At the transition-state theory on rev-vdW-DF2//r²SCAN+rVV10 level, the reaction Ru(chd)(CO)3 → Ru(chd)(CO)2* + CO* (Ru(chd)(CO)3 = tricarbonyl(1,3-cyclohexadiene)ruthenium) at a full inhibitor layer of (dimethylamino)trimethylsilane (bound by SiMe3(NMe2) → SiC5H14N* + ½ H2; 1.9 per nm²) on bare Ru(0001) (1.57 nm² cell, gas at 10 Pa) (remark: not checked against measurements; from a constrained structure, not a true saddle; the inhibitors move aside, over an unknown barrier; the rate leaves out the wait in a deeper state, so may be far too fast; the top may be a constrained point on the way into the layer; with estimated vibrations) shows a Arrhenius activation energy of the reaction from the adsorbed state (250 °C) of 0.10 eV, a log10 of the rate constant of the reaction from the adsorbed state in s⁻¹ (250 °C) of 11.1, a log10 of the reverse rate constant in s⁻¹ (250 °C) of -9.3 and a log10 of the reaction probability per collision (250 °C) of -4.5.

At the transition-state theory on HSE06-D3(BJ)//r²SCAN+rVV10 level, the reaction O-H* + Hf(NMe2)4 → O-Hf(NMe2)3* + HNMe2 (Hf(NMe2)4 = tetrakis(dimethylamido)hafnium) at a full inhibitor layer of trimethoxy(phenyl)silane (bound by SiPh(OMe)3 + H* → SiC8H11O2* + CH4O; 2.1 per nm²), less one molecule per cell, on amorphous SiO2 surface with an OH density of 4.1 nm⁻² (1.45 nm² supercell, gas pressure 10 Pa) (remark: not checked against measurements; a higher saddle may lie on the way; an unconfirmed saddle; one patch of a glass that a learned potential made; the reference layer relaxed to a lower form; the slab has a lower form; with estimated vibrations) shows a Arrhenius activation energy of the reaction from the adsorbed state (250 °C) of 0.30 eV, a log10 of the rate constant of the reaction from the adsorbed state in s⁻¹ (250 °C) of 7.9, a log10 of the reverse rate constant in s⁻¹ (250 °C) of 0.0 and a log10 of the reaction probability per collision (250 °C) of -1.3.

At the transition-state theory on rev-vdW-DF2//r²SCAN+rVV10 level, the reaction [C5H7O2]* + WCl5 → Cl* + [C5H7O2]WCl4* at a full inhibitor layer of acetylacetone (enol) (bound by Hacac → C5H7O2* + ½ H2; 2.7 per nm²) on bare tungsten(110) (1.48 nm² supercell, gas pressure 10 Pa) (remark: not checked against measurements; from a constrained structure, not a true saddle; the adsorbed precursor is ionized, so this holds only at about one per cell; the top may be a constrained point on the way into the layer; with estimated vibrations) shows a Arrhenius activation energy of the reaction from the adsorbed state (400 °C) of 1.05 eV, a log10 of the rate constant of the reaction from the adsorbed state in s⁻¹ (400 °C) of 4.8 and a log10 of the forward rate per site in s⁻¹, ignoring the reverse reaction (400 °C) of -4.8.

According to transition-state theory on rev-vdW-DF2//r²SCAN+rVV10, the reaction O-H* + TiCl4 → O-TiCl3* + HCl at a full inhibitor layer of aniline (bound by aniline + OH* → C6H6N* + H2O; 2.7 per nm²), less one molecule per cell, on amorphous TiO2 surface with an OH density of 4.1 nm⁻² (1.46 nm² supercell, gas pressure 10 Pa) (remark: not checked against measurements; one patch of a glass that a learned potential made; with estimated vibrations) has a Arrhenius activation energy of the reaction from the adsorbed state (250 °C) of 0.83 eV, a log10 of the rate constant of the reaction from the adsorbed state in s⁻¹ (250 °C) of 5.1, a log10 of the reverse rate constant in s⁻¹ (250 °C) of 11.5, a Arrhenius activation energy of desorption of the gaseous product (250 °C) of 0.25 eV, a log10 of the rate constant of desorption of the gaseous product in s⁻¹ (250 °C) of 12.8 and a log10 of the reaction probability per collision (250 °C) of 0.0.

According to transition-state theory on optB88-vdW//r²SCAN+rVV10, the reaction O-H* + SiPh(OMe)3 → O-SiPh(OMe)2* + MeOH (SiPh(OMe)3 = trimethoxy(phenyl)silane) on amorphous Al2O3 surface with an OH density of 7.2 nm⁻² (2.22 nm² supercell, gas pressure 10 Pa) (remark: r2SCAN+rVV10 missed its lab check on sticking probabilities; a higher saddle may lie on the way; a lower path may exist; an unconfirmed saddle; one patch of a glass that a learned potential made; the saddle may be that of another motion; the slab has a lower form; with estimated vibrations) has a Arrhenius activation energy of the reaction from the adsorbed state (250 °C) of 0.44 eV, a log10 of the rate constant of the reaction from the adsorbed state in s⁻¹ (250 °C) of 8.8, a log10 of the reverse rate constant in s⁻¹ (250 °C) of 8.5 and a log10 of the reaction probability per collision (250 °C) of 0.0.

At the transition-state theory on r²SCAN+rVV10 level, the reaction MoO2Cl2 → MoO2Cl* + Cl* at a full inhibitor layer of aniline (bound by aniline → C6H6N* + ½ H2; 4.5 per nm²), less one molecule per cell, on clean (100)-oriented TiN surface (1.78 nm² supercell, gas pressure 10 Pa) (remark: not checked against measurements; with estimated vibrations) shows a Arrhenius activation energy of the reaction from the adsorbed state (400 °C) of 0.81 eV, a log10 of the prefactor of the reaction from the adsorbed state in s⁻¹ (400 °C) of 13.2, a log10 of the rate constant of the reaction from the adsorbed state in s⁻¹ (400 °C) of 7.2, a log10 of the reverse rate constant in s⁻¹ (400 °C) of 12.2 and a log10 of the forward rate per site in s⁻¹, ignoring the reverse reaction (400 °C) of 4.2.

According to transition-state theory on optB88-vdW//r²SCAN+rVV10, the reaction N-H* + HfI4 → N-HfI3* + HI at a full inhibitor layer of acetic acid (bound by AcOH + NH2* → C2H3O2* + NH3; 4.3 per nm²), less one molecule per cell, on amorphous Si3N4 with 4.3 NH2 and 4.3 NH per nm² (1.16 nm² cell, gas at 10 Pa) (remark: not checked against measurements; its edge-sharing tetrahedra may be unusually reactive; one patch of a glass that a learned potential made; the slab has a lower form; with estimated vibrations) has a Arrhenius activation energy of the reaction from the adsorbed state (250 °C) of 1.61 eV, a log10 of the rate constant of the reaction from the adsorbed state in s⁻¹ (250 °C) of -2.3 and a log10 of the reaction probability per collision (250 °C) of -3.7.

At the transition-state theory on optB88-vdW//r²SCAN+rVV10 level, the reaction O-H* + HfCp2Cl2 → O-Hf(C5H5)2Cl* + HCl (HfCp2Cl2 = dichlorobis(cyclopentadienyl)hafnium) on amorphous HfO2 surface with an OH density of 6.7 nm⁻² (1.19 nm² supercell, gas pressure 10 Pa) (remark: r2SCAN+rVV10 missed its lab check on sticking probabilities; one patch of a glass that a learned potential made) shows a Arrhenius activation energy of the reaction from the adsorbed state (250 °C) of 0.73 eV, a log10 of the rate constant of the reaction from the adsorbed state in s⁻¹ (250 °C) of 6.3, a log10 of the reverse rate constant in s⁻¹ (250 °C) of 11.2 and a log10 of the reaction probability per collision (250 °C) of 0.0.

According to transition-state theory on rev-vdW-DF2//r²SCAN+rVV10, the reaction [I]* + HfCl4 → Cl* + [I]HfCl3 at a full inhibitor layer of iodoethane (bound by EtI → C2H5* + I*; 2.7 per nm²) on bare copper(111) (1.48 nm² supercell, gas pressure 10 Pa) (remark: not checked against measurements; from a constrained structure, not a true saddle; the products lie above the transition state; the top may be a constrained point on the way into the layer; with estimated vibrations) has a Arrhenius activation energy of the reaction from the adsorbed state (250 °C) of 0.22 eV, a log10 of the rate constant of the reaction from the adsorbed state in s⁻¹ (250 °C) of 10.3 and a log10 of the reaction probability per collision (250 °C) of -8.8.

At the transition-state theory on optB88-vdW//r²SCAN+rVV10 level, the reaction O-H* + Mo(NMe2)4 → O-Mo(NMe2)3* + HNMe2 (with further changes of bonds; Mo(NMe2)4 = tetrakis(dimethylamido)molybdenum) on amorphous Ta2O5 surface with an OH density of 4.7 nm⁻² (1.27 nm² supercell, gas pressure 10 Pa) (remark: r2SCAN+rVV10 missed its lab check on sticking probabilities; a spin crossing wasn't calculated; its electronic state is in doubt; one patch of a glass that a learned potential made; the path was followed in a higher electronic state; the slab has a lower form; with estimated vibrations) shows a Arrhenius activation energy of the reaction from the adsorbed state (250 °C) of 0.92 eV, a log10 of the rate constant of the reaction from the adsorbed state in s⁻¹ (250 °C) of 10.2 and a log10 of the reaction probability per collision (250 °C) of -0.1.

At the transition-state theory on rev-vdW-DF2//r²SCAN+rVV10 level, the reaction MoO2Cl2 → MoO2Cl* + Cl* at a full inhibitor layer of trimethoxy(phenyl)silane (bound by SiPh(OMe)3 → SiC9H13O3* + ½ H2; 1.3 per nm²) on bare molybdenum(110) (1.54 nm² supercell, gas pressure 10 Pa) (remark: not checked against measurements; an unconfirmed saddle; with estimated vibrations) shows a Arrhenius activation energy of the reaction from the adsorbed state (400 °C) of 0.29 eV, a log10 of the rate constant of the reaction from the adsorbed state in s⁻¹ (400 °C) of 11.0, a log10 of the reverse rate constant in s⁻¹ (400 °C) of 8.2 and a log10 of the forward rate per site in s⁻¹, ignoring the reverse reaction (400 °C) of 4.2.

According to transition-state theory on rev-vdW-DF2//r²SCAN+rVV10, the reaction HfCl4 → HfCl3* + Cl* at a full inhibitor layer of butylphosphonic acid (bound by BuPO3H2 → PC4H10O3* + H*; 3.8 per nm²), less one molecule per cell, on bare (001) face of TiSi2 in the C54 structure (Strukturbericht notation) (1.57 nm² supercell, gas pressure 10 Pa) (remark: not checked against measurements; an unconfirmed saddle; other bonds change too; the slab has a lower form; with estimated vibrations) has a Arrhenius activation energy of the reaction from the adsorbed state (250 °C) of 0.30 eV, a log10 of the rate constant of the reaction from the adsorbed state in s⁻¹ (250 °C) of 10.2, a log10 of the reverse rate constant in s⁻¹ (250 °C) of 12.3 and a log10 of the forward rate per site in s⁻¹, ignoring the reverse reaction (250 °C) of 4.1.

At the transition-state theory on optB88-vdW//r²SCAN+rVV10 level, the reaction Mo(CO)5* + H2 → Mo(CO)5(H2) (which leaves the surface) on Cu2O(100) with 5.6 bridging OH per nm² (a model of copper's native oxide), carrying the product of Mo(CO)6 → Mo(CO)5* + CO (1.43 nm² cell, gas at 10 Pa) (remark: not checked against measurements; an upper limit) shows a Arrhenius activation energy of the reaction from the adsorbed state (250 °C) of 0.76 eV, a log10 of the rate constant of the reaction from the adsorbed state in s⁻¹ (250 °C) of 3.6, a log10 of the reverse rate constant in s⁻¹ (250 °C) of 10.5 and a log10 of the reaction probability per collision (250 °C) of -8.4.

According to transition-state theory on HSE06-D3(BJ)//r²SCAN+rVV10, the reaction [C2H5O]* + MoCl5 → Cl* + [C2H5O]MoCl4 at a full inhibitor layer of ethanol (bound by EtOH + OH* → C2H5O* + H2O; 3.4 per nm²) on amorphous MoO3 with 4.1 OH per nm² (a model of molybdenum's native oxide) (1.46 nm² cell, gas at 10 Pa) (remark: not checked against measurements; from a constrained structure, not a true saddle; one patch of a glass that a learned potential made; the products lie above the transition state; with estimated vibrations) has a Arrhenius activation energy of the reaction from the adsorbed state (400 °C) of 0.54 eV, a log10 of the rate constant of the reaction from the adsorbed state in s⁻¹ (400 °C) of 9.2 and a log10 of the reaction probability per collision (400 °C) of -0.1.